r²SCAN+D3(BJ)-ATM predicts that a neutral arsenic vacancy (site 1 of 7) in InGa5AlAs7 in R3m (supercell size: 42 atoms, reference: pure elements) (remark: doubtful: it includes the strain energy of another functional's geometry) has a defect formation enthalpy ΔHf of 3.81 eV.
r²SCAN+SOC gives a neutral rhodium-on-antimony antisite in LaRhNiSnSb in P4/nmm (supercell size: 30 atoms, reference: pure elements) (remark: doubtful: it includes the strain energy of another functional's geometry) a defect formation enthalpy ΔHf of 2.61 eV.